formula & case & theory & remark & result \\
\hline
vacuum-separated ZrO$_{2}$ (001) slab containing 6 cation planes and constructed from the tetragonal structure (space group P42/nmc) & 3 adsorbed H$_{2}$O per face per 26 Å² surface unit cell, indices based on a 3.6 × 3.6 × 5.2 Å unit cell & HSE06 on r²SCAN+rVV10 geometries & the same calculation in r2SCAN+rVV10 missed its lab check; the film left that phase as it relaxed, and what it became depends on the search & reaction energy per H$_{2}$O taken up by the bare film (negative if exothermic) -0.916 eV \\
free-standing (001) slab of polar orthorhombic (Pca21) Hf$_{0.5}$Zr$_{0.5}$O$_{2}$ with 2 cation layers & adsorbed OH⁻/H⁺ pairs at 1 per 26 Å² (anion on the positive face, cation on the negative), alternately stacked Hf and Zr planes, polar direction parallel to c & one-shot HSE06 on r²SCAN+rVV10 orbitals and geometries & not checked against measurements; it may have no barrier to the lower form; rough, as the bare film leaves this phase; only metastable & reaction energy relative to the bare film per pair of charges added to the surfaces, with uptake of H$_{2}$O (negative if favorable) -0.417 eV \\
vacuum-separated HfO$_{2}$ (110) slab containing 2 cation planes and constructed from the tetragonal structure (space group P42/nmc) & indexing cell: 3.6 × 3.6 × 5.2 Å, surface substitution: O → 2 F, count on each face: 2 per 26 Å² cell & LDA on r²SCAN+rVV10 geometries & not checked against measurements; the film left that phase as it relaxed, and what it became depends on the search; the bare film was held to its symmetry & ΔE per O → 2 F exchange vs. the bare slab (HF in, H$_{2}$O out, negative if favorable) -3.765 eV \\